Simulation summary

Q: What does rev-vdW-DF2 give for O/Pd(111) (the most weakly bound atom of an adsorbed layer of 15.1 O atoms/nm² (9 per cell), with the others left on the surface, most stable site) (remark: metastable, as a structure with a displaced host atom lies over 1 eV lower)?
A: The vibrational wavenumber of O in the frozen host (lowest of its three modes) is 381 1/cm, the wavenumber ν̃ of the second highest of three localised oxygen vibrations in a static lattice is 381 1/cm and the O vib. freq. (fixed host, max. of 3 modes) is 427 1/cm.

Q: What does rev-vdW-DF2 give for the transition state for O penetration into the Al-terminated Al3Ta(110) surface (1.4 O atoms/nm², between its most stable site up to 2.15 Å deep and that 2.15 to 5 Å deep)?
A: The lower frequency of the two O modes orthogonal to the reaction coordinate in a rigid host is 378 1/cm and the larger of the two oxygen normal-mode frequencies transverse to the reaction path with the host immobilized is 463 1/cm.

Q: What does rev-vdW-DF2 give for the surface-bound O atom on a slab of CoSi2(110) with Co and Si in the top layer (the most weakly bound atom of an adsorbed layer of 4.9 O atoms/nm² (4 per cell), with the others left on the surface, most stable site)?
A: The vibrational wavenumber of O in the frozen host (lowest of its three modes) is 206 1/cm, the wavenumber ν̃ of the second highest of three localised oxygen vibrations in a static lattice is 555 1/cm and the O vib. freq. (fixed host, max. of 3 modes) is 568 1/cm.